Computed values

Task: estimate the rSCAN result for Na_{La} in CsCl-type LaHg (1 in 16) (remark: doubtful).
Answer: density of states within about 0.4 eV of the Fermi level 1.006 states/eV per atom

Q: What does PET-OMAD-S (machine-learned potential) give for Mo_{Ta} in Ta2WRu in P4/mmm (1 in 16)?
A: The substitution energy is 0.80 eV.

Q: What does PET-OMat-S (machine-learned potential) give for Sn2Si3CGe4 in Cm?
A: The volume is 21.7 Å³/atom.

Task: estimate the PBEsol result for the (11-20) surface of CaAgGaSb2 in P3m1 (9.1 Å film).
Answer: electron affinity 3.87 eV

Task: estimate the LAK result for Sb substituting for Sn in SnGe3 in P3m1 (25% Sb) (remark: doubtful).
Answer: density of states within about 0.4 eV of the Fermi level 0.217 states/eV per atom

Task: estimate the r2SCAN result for the (0 0 1) facet of α-cristobalite SiO2 (10.6 Å film).
Answer: ionization energy 8.49 eV
Measurements on SiO2 (amorphous) find an ionisation energy of 9.4 eV.

Task: estimate the PBE result for Rh_{Ni} (8-fold site) in IrCo2Ni3Al6 in Fmmm (1 in 6) (remark: doubtful).
Answer: net spin moment of the cell 0.090 μB and largest spin moment on one atom 0.093 μB

Q: What does GFN1-xTB (tight binding) give for Ga_{Ge} (site 2 of 4) in Ge3C in P-4m2 (4.17% Ga)?
A: The density of states within about 0.4 eV of the Fermi level is 0.101 states/eV per atom.